reaction Al(CH3)3* → Al(CH3)2* + CH3* on Al-terminated RuAl(100) precovered with 1.9 chd per nm², 1.61 nm² cell, chd: 1,3-cyclohexadiene by rev-vdW-DF2 (remark: this method puts whole depositions too far uphill; the program warned about an electronic state) → reaction energy with each species adsorbed separately 0.19 eV
Ta in Im-3m, Rh randomly substituted for Ta, defect-to-lattice-site ratio 12.0:100 by LDA on PBEsol geometries → density of states at the Fermi level 0.91 states/(eV atom)
isolated Co adatom on Al(111) whose top layer contains Zr at a fraction of 1/4 by RPBE (remark: not checked against measurements; the adatom is metastable, as it's lower once it enters or rearranges the surface; functionals disagree on its spin; the added element's arrangement is assumed) → lowest hopping diffusion barrier 0.362 eV
gaseous SeBr, name: selenium monobromide by binary-encounter-Bethe (BEB) theory on Hartree-Fock orbitals with an ωB97M-V threshold (remark: this method missed its lab check) → peak value of the total electron ionisation cross-section Q_ion 8.09 Å²